Calculated properties

O₁₆V₇W (Cm), transition: Curie
functional: HSE06 fit to orders
paramagnetic Curie temperature θ_p by energy-mapping analysis with HSE06: 87 K